3-monolayer MoS2 film with AbA–BcB–CaC stacking order, stacking written from the bottom layer up, anion sites capitalized, field-effect doping with two symmetric gates, 300 K electronic temperature, no relaxation upon doping by LDA (remark: not checked against measurements) => carrier fraction in layer 1 (counted from the bottom) at 0.3×10¹³ cm⁻² hole doping 0.14, carrier fraction in layer 2 (counted from the bottom) at 0.3×10¹³ cm⁻² hole doping 0.57, carrier fraction in layer 3 (counted from the bottom) at 0.3×10¹³ cm⁻² hole doping 0.29, fraction of the added charge held by layer 1 from the bottom with the stack doped to 0.3×10¹³ electrons per cm² 0.43, fraction of the added charge held by layer 2 from the bottom with the stack doped to 0.3×10¹³ electrons per cm² 0.43, fraction of the added charge held by layer 3 from the bottom with the stack doped to 0.3×10¹³ electrons per cm² 0.15
a 3-layer stack of WSe2 in AbA BcB CaC stacking, sites lettered from the bottom, anions in capitals, doped by two symmetric gates, carriers at 300 K, atoms held fixed by rev-vdW-DF2 (remark: not checked against measurements) => carrier fraction in layer 1 (counted from the bottom) at 0.3×10¹³ cm⁻² hole doping 0.15, carrier fraction in layer 2 (counted from the bottom) at 0.3×10¹³ cm⁻² hole doping 0.57, carrier fraction in layer 3 (counted from the bottom) at 0.3×10¹³ cm⁻² hole doping 0.28, fraction of the added charge held by layer 1 from the bottom with the stack doped to 0.3×10¹³ electrons per cm² 0.38, fraction of the added charge held by layer 2 from the bottom with the stack doped to 0.3×10¹³ electrons per cm² 0.45, fraction of the added charge held by layer 3 from the bottom with the stack doped to 0.3×10¹³ electrons per cm² 0.17